Simulation summary

We ran r²SCAN on Na4BeF6 (Cc) and found that its electron density of states mass is 0.63 m_e, its effective density of conduction states at 300 K is 1.3e+19 per cm³, its distance to the next conduction band is 1.34 eV, its hole density of states mass is 46 m_e, its effective density of valence states at 300 K is 7.7e+21 per cm³ and its distance to the next valence band is 0.00 eV.
We ran r2SCAN+SOC on C₃H₉NOSi (P2₁/c) and found that its valence spin splitting is 0.00 meV, its valence spin splitting coefficient α is 0.00 eV Å, its conduction spin splitting is 0.00 meV and its conduction spin splitting coefficient α is 0.00 eV Å.
When Hf3Co4P4 (Immm) is calculated with r²SCAN, the field gradient Vzz (Co) is 1.87 ×10²¹ V/m², the field gradient's asymmetry (Co) is 0.79, the quadrupole coupling size (Co) is 19.0 MHz and the highest NQR line (Co) is 3.79 MHz.
We ran r²SCAN on intermetallic YCo₂Al₃ (P6/mmm) and found that its net magnetic moment is 0.0 μB per atom.